{"formula": "(112̄0) surface of α-AlF₃", "case": "ligand transfer F* + B(CH3)3 → CH3* + BF(CH3)2, which hands CH3 to a top Al atom (originally bonded to 5 F), 1.39 nm² cell", "xc": "RPBE//r²SCAN+rVV10", "remark": "not checked against measurements", "energy of the deepest well located, relative to the separated reactants [eV]": 0.13, "ΔE_reaction, most strongly bound state found to noninteracting products [eV]": 0.14}
{"formula": "ZnF2(110)", "case": "ligand transfer F* + BBr3 → Br* + BFBr2, which hands Br to a top Zn atom (originally bonded to 5 F), 1.65 nm² cell", "xc": "RPBE//r²SCAN+rVV10", "remark": "not checked against measurements", "energy of the deepest well located, relative to the separated reactants [eV]": -0.54}
{"formula": "fluorinated β-Ga₂O₃ (010) surface with an F coverage of 11.6 nm⁻²", "case": "ligand transfer F* + Al(CH3)3 → CH3* + AlF(CH3)2, which hands CH3 to a top Ga atom (originally bonded to 3 F and 2 O), 1.37 nm² cell", "xc": "HSE06-D3(BJ)//r²SCAN+rVV10", "remark": "not checked against measurements; the surface is metastable, as it has a lower form", "energy of the deepest well located, relative to the separated reactants [eV]": -3.55, "ΔE_reaction, most strongly bound state found to noninteracting products [eV]": 2.20}
{"formula": "fluorinated (1̄11) facet of m-HfO₂ carrying 18.3 F per square nanometre", "case": "ligand transfer F* + SnCl4 → Cl* + SnFCl3, which hands Cl to a top Hf atom (originally bonded to 5 F and 3 O), 1.31 nm² cell", "xc": "ωB97M-V//r²SCAN+rVV10", "remark": "not checked against measurements; the starting site has a lower form; the surface is metastable, as it has a lower form", "energy of the deepest well located, relative to the separated reactants [eV]": -0.79, "ΔE_reaction, most strongly bound state found to noninteracting products [eV]": 1.53}